Compound  Symmetry  System  Method  Remark  Formation energy E_f [eV]
tungsten carbide W4C3  R-3m, no. 166  C_i^×, 28-atom cell, C-rich  SevenNet-l3i5 (machine-learned potential)  -  0.33
Hf-Rh-Co compound Hf3RhCo2  P4/mmm, no. 123  Co_Hf^× (8-fold site), 24-atom cell, from the pure elements  TM  doubtful: it includes the strain energy of another functional's geometry  1.96